Sr3MnN3 (P63/m), (0001) surface, 7.8 Å film by vdW-DF → N(E) within ~0.2 eV of E$_F$ 0.563 states/eV per atom, spin polarization around the Fermi energy 59.36 %, highest spin magnetic moment among all atomic sites 1.293 Bohr magnetons
orthorhombic BaGa$_2$Ge$_2$ (Cmcm), (100)-oriented surface, slab thickness = 8.8 Å by HSEsol (remark: doubtful: it includes the strain energy of another functional's geometry) → E$_{surf}$ 0.77 J/m^2
tetragonal Y$_6$AgAuZn$_4$ (I4/mmm) by OFR2 → N(E) within ~0.4 eV of E$_F$ 0.749 states/eV per atom, ΔE$_{mix}$ vs. P4/mmm Y$_3$AgZn$_2$ and P4/mmm Y$_3$AuZn$_2$ -1.210 meV atom⁻¹
monoclinic Cu$_2$Ni$_2$Zn$_4$SiGe (P2/m) by r²SCAN-L (remark: doubtful: it includes the strain energy of another functional's geometry) → E$_f$ -0.12 eV atom⁻¹
hexagonal Ca$_3$ZnAl$_3$Sn$_2$ (P$\bar{6}$2m), (10$\bar{1}$0)-oriented surface, slab thickness = 6.3 Å by r²SCAN+SOC → N(E) within ~0.2 eV of E$_F$ 0.585 states/eV per atom
tetragonal Ba$_2$Sr$_2$Zn (I4/mmm), (101)-oriented surface, slab thickness = 12.1 Å by r²SCAN+SOC → N(E) within ~0.2 eV of E$_F$ 1.393 states/eV per atom
trirutile Cr$_2$WO$_6$, (100)-oriented surface, slab thickness = 6.8 Å by HSE (remark: not the ground state) → conduction band minimum below the vacuum level 5.38 eV
tetragonal IrIn$_2$ (I4/mcm), (100)-oriented surface, slab thickness = 12.8 Å by GGA-PBEsol → E$_{surf}$ 1.26 J/m^2
tetragonal Ir$_3$Ge (I4/mcm), point defect $\mathrm{V_{Ge}}^{0}$, periodic cell with 32 atoms by r²SCAN → N(E) within ~0.4 eV of E$_F$ 0.771 states/eV per atom
SrCu3Ge2 (C2/m) by GGA-PBEsol → N(E) within ~0.4 eV of E$_F$ 0.402 states/eV per atom, Voigt–Reuss–Hill shear modulus 36.75 GPa, isotropic Young's modulus in the Voigt–Reuss–Hill (VRH) scheme 95.67 GPa, polycrystalline Poisson's ratio ν (Hill average) 0.302, longitudinal sound speed in the polycrystalline material 4.362 km/s, polycrystalline shear wave velocity 2.324 km/s
MgMnAu$_2$, thin (110)-oriented layer, thickness ≈ 9 Å, Al substituted for the outermost Mg by GGA-PBEsol → net spin moment 1.08 μB/atom
hexagonal ScAgGa (P6$_3$/mmc) by HISS → N(E) within ~0.4 eV of E$_F$ 0.418 states/eV per atom